Simulation summary

Crystal & System & Method & Remark & Result \\
\hline
Co at the Σ13 (31-40)[0001] symmetric tilt grain boundary in hcp Ru & one solute atom per 0.83 nm² & GGA-PBEsol & only its sign in r2SCAN was checked against measurements & Rice-Wang change in the work of separation per solute atom (negative if embrittling) (solute left where the cleavage finds it) 0.18 eV \\
O at the Σ17 (530)[001] symmetric tilt grain boundary in bcc Mo & one solute atom per 0.87 nm² & GGA-PBEsol & only its sign in r2SCAN was checked against measurements & Rice-Wang change in the work of separation per solute atom (negative if embrittling) (solute at its most stable site on either fracture surface) -2.23 eV \\
W at the coincidence interface of Mo(110) with TiN(001) & one solute atom per 0.84 nm², matched at 12:10 surface cells, rotated by 26.2°, TiN strained by -1.9% and -4.1% & GGA-PBEsol & the same calculation in r2SCAN missed its lab check; an idealized interface, with no sites tried inside the TiN; the fracture surfaces are metastable & Rice-Wang change in the work of separation per solute atom (negative if embrittling) (solute on the Mo fracture surface) -0.01 eV \\
N segregant at the Ta-terminated Mo(110)/WC-type TaN(0001) coincidence interface & area per solute 1.05 nm², supercell with 15:14 surface cells, rotation angle 0.4°, in-plane strains in TaN of 1.4% and -0.7% & GGA-PBEsol & the same calculation in r2SCAN missed its lab check; an idealized interface, with no sites tried inside the TaN & Rice-Wang change in the work of separation per solute atom (negative if embrittling) (solute on the TaN fracture surface) -0.87 eV \\
F at the Σ3 (111)[1-10] symmetric tilt grain boundary in fcc Cu & one solute atom per 0.66 nm² & GGA-PBEsol & only its sign in r2SCAN was checked against measurements & Rice-Wang change in the work of separation per solute atom (negative if embrittling) (solute left where the cleavage finds it) -1.75 eV \\
Ir Σ5 (001) twist GB (fcc) with P & 1 solute atom per 0.74 nm² & RPBE & only its sign in r2SCAN was checked against measurements & Rice-Wang change in the work of separation per solute atom (negative if embrittling) (solute left where the cleavage finds it) -1.96 eV \\